Formula  Symmetry  Case  Functional  Remark  Result
rhombohedral InAlO3  R32  (10-10)-plane biaxial strain: +1%  HSE06@PBE  -  calculated smallest direct gap 4.452 eV
rhombohedral AgHTa2O6  R3  -  SevenNet-l3i5 (machine-learned potential)  -  V/N 12.9 Å³/atom
tetragonal TiHfC2  P4/mmm  -  r²SCAN  -  density of electronic states g(E) within roughly 0.2 eV on either side of the Fermi level 0.124 states/eV per atom
Ta2O5  Cm  +2.25% shear strain between [001] and [010]  PBEsol  -  reciprocal of the direction-averaged inverse hole effective mass 2.116 m₀; strain energy E_s 1.218 meV/atom; shear component of the stress tensor 1.391 GPa
hexagonal CsZrCl3  P6_3/mmc  -  PBE  -  calculated band-gap energy 0.00 eV
BaFe2HfO6  P4/mmm  -  PBEsol  -  V/N 10.5 Å³/atom
orthorhombic ZrTi3Si4  Pmm2  -  r²SCAN  doubtful: it includes the strain energy of another functional's geometry  enthalpy of formation -0.50 eV per atom
Mg2CdZnO4  P4/mmm  -  r²SCAN  -  lattice constant a 4.403 Å; unit-cell edge length c 4.404 Å; crystal density 5.648 g/cm³; mean NN distance 2.201 Å